Simulation summary

Mg-Y-Pd-Ag compound MgYPdAg (F4̄3m) by DFT-PBEsol -> elastic Debye temperature θD 214.4 K
Ti₃HfC₂N₂ (Cmmm) by DFT-PBEsol -> elastic Debye temperature θD 786.8 K
trigonal BaSi2 (P-3m1) by DFT (r2SCAN) -> elastic Debye temperature θD 349.3 K; vs experiment: BaSi2 (Pnma): Debye temperature 260 K
MgB2GeO6 (R-3) by DFT-PBEsol -> elastic Debye temperature θD 795.1 K